DFT results

the yttrium antimonide Y<sub>2</sub>Sb (P4/nmm) was studied in r2SCAN, where its lattice constant a equals 4.482 Å, its lattice constant c equals 8.451 Å, its density equals 5.859 g/cm³, its mean distance to the nearest neighbour equals 3.136 Å and its shortest distance between two atoms equals 3.120 Å.
Within PBEsol, CoAl<sub>5</sub> intermetallic (P-3m1) is found to have a lattice constant a of 2.802 Å, a lattice constant c of 13.00 Å, a density of 3.642 g/cm³, a mean distance to the nearest neighbour of 2.615 Å and a shortest distance between two atoms of 2.428 Å.